Calculated properties

| Compound | Symmetry | Case | Functional | Result |
|---|---|---|---|---|
| Al3Ga3ScN7 | #8 | neutral vacancy on the N sublattice (site 5 of 7), 42-atom cell | DFT-HSE06 | calculated max. energy gap near E_F 1.563 eV; calculated ε(lowest unoccupied) − ε(highest occupied) 1.125 eV; total spin magnetic moment of the cell 1 μ_B; largest atomic spin magnetic moment 0.099 μ_B |
| PtLa8As3Te4 | #166 | Br substituting for Te (site 1 of 2), 1 in 8 | DFT-r2SCAN | density of states within about 0.4 eV of the Fermi energy 0.628 states/eV per atom |